{"formula": "AsCaFePRh", "sg": "Imm2", "case": "+2.25% [010]/[001] shear strain", "xc": "PET-OMat-S (machine-learned potential)", "energy relative to the unstrained cell [meV/atom]": 1.080, "shear stress [GPa]": 0.918}